1. a single W adatom on two layers of pseudomorphic Re on Ru(0001): r2SCAN+rVV10 (remark: not checked against measurements; the added element's arrangement is assumed) activation energy for adatom hopping along the easiest direction 0.405 eV
2. Mn monomer on Au(111): r2SCAN+rVV10 (remark: this method missed its lab check on barriers) activation energy for adatom hopping along the easiest direction 0.068 eV, exchange diffusion barrier with a surface atom 0.617 eV
3. Zn monomer on Al(100): RPBE (remark: the same calculation in r2SCAN+rVV10 missed its lab check on barriers) activation energy for adatom hopping along the easiest direction 0.537 eV, exchange diffusion barrier with a surface atom 0.351 eV
4. Au/W(110) (single adatom, 3% biaxial tensile strain): r2SCAN+rVV10 (remark: not checked against measurements) activation energy for adatom hopping along the easiest direction 0.265 eV
5. a single Ni adatom on bare InP(110): GGA-PBEsol (remark: the same calculation in r2SCAN+rVV10 missed its lab check on barriers; the adatom is metastable, as it's lower once it enters or rearranges the surface; it lies within the top layers, so is no ordinary adatom) activation energy for adatom hopping along the easiest direction 0.560 eV, activation energy for adatom hopping in the second easiest direction 1.653 eV
6. isolated Mn adatom on clean, distorted cubic TaN(100): r2SCAN+rVV10 (remark: this method missed its lab check on barriers; the slab's magnetism may be an artefact; a soft, vacancy-free slab, unlike the real crystal) activation energy for adatom hopping along the easiest direction 0.314 eV, activation energy for adatom hopping in the second easiest direction 0.370 eV
7. P monomer on Rh(110): r2SCAN+rVV10 (remark: this method missed its lab check on barriers; the slab's magnetism may be an artefact) activation energy for adatom hopping along the easiest direction 0.270 eV, activation energy for adatom hopping in the second easiest direction 1.139 eV
8. lone cobalt atom on copper (100) carrying 25% of a monolayer of carbon: r2SCAN+rVV10 (remark: not checked against measurements; the added element's arrangement is assumed) activation energy for adatom hopping along the easiest direction 0.243 eV